First-principles data

* (0 1 0) ordered Hf₀.₅Zr₀.₅S₂ surface in P2₁/m, 3.8-Å-thick slab: DFT-PBEsol VBM depth below vacuum 6.4 eV